Computed values

According to PBEsol, TaNbSe8 (space group P422) has a ΔE_f of -0.6 eV/atom.